Computed values

A (10-10) slab of V3C2 [R-3c] (terminated by half a layer of V3C2 over V3C2) was studied in r²SCAN, where its surface energy per unit area equals 3.53 J m⁻².
A (103) slab of EuCr2As2 [I4/mmm] (terminated by Cr over As) was studied in r²SCAN, where its surface energy per unit area equals 0.78 J m⁻².
A (110) slab of Hg4Se3S [Pmn21] (terminated by HgS over HgSe) was studied in r2SCAN+rVV10, where its surface energy per unit area equals 0.25 J m⁻².
A (20-1) slab of K3HSe2O8 [C2/c] (terminated by half a layer of H over O) was studied in r²SCAN, where its surface energy per unit area equals 0.22 J m⁻².
The (101) surface of BaZn2P2 [I4/mmm] (ending in P over Zn) was studied in r²SCAN, where its surface energy per unit area equals 0.72 J m⁻².
Within r²SCAN, a (100) slab of Zr5AlSn2 [I4/mcm] (terminated by Zr over Sn) is found to have a surface energy per unit area of 1.63 J m⁻².
The (101) surface of beta-Sn [I41/amd] (ending in Sn over Sn) was studied in r²SCAN, where its surface energy per unit area equals 0.46 J m⁻². Measurements on Sn (I41/amd) find a mean surface energy of 0.68 J/m² (polycrystal).
The (001) surface of GaPO4 [C2221] (ending in half a plane of Ga over O) was studied in r²SCAN, where its surface energy per unit area equals 1.34 J m⁻².
The (010) surface of Y4GeO8 [Pnma] (ending in O over O, Y and Y2GeO4) was studied in r²SCAN, where its surface energy per unit area equals 1.32 J m⁻².
Within r²SCAN, a (010) slab of SrCaGe2 [Pmc21] (terminated by SrGe over CaGe) is found to have a surface energy per unit area of 0.85 J m⁻².
The (010) surface of Tb2Si2O7 [P-1] (ending in O (out of 3 O) over O, 2 O (out of 3 O) and Si) was studied in r²SCAN, where its surface energy per unit area equals 0.95 J m⁻².
Within r²SCAN, a (11-20) slab of CaZn2F6 [P-31m] (terminated by 2 F over F) is found to have a surface energy per unit area of 0.66 J m⁻².
The (10-10) surface of LaCrGe3 [P63/mmc] (ending in Ge over La) was studied in r²SCAN, where its surface energy per unit area equals 0.95 J m⁻².
A (010) slab of Ca3Zn2Sn4 [C2/m] (terminated by Ca3Zn2Sn4 over Ca3Zn2Sn4) was studied in r²SCAN, where its surface energy per unit area equals 0.75 J m⁻².
Within r²SCAN, the (110) surface of Sc2CuAu [Fm-3m] (ending in Sc2CuAu over Sc2CuAu) is found to have a surface energy per unit area of 1.31 J m⁻².
A (100) slab of TmZnSn2 [P4/nmm] (terminated by TmZnSn2 over TmZnSn2) was studied in r²SCAN, where its surface energy per unit area equals 0.93 J m⁻².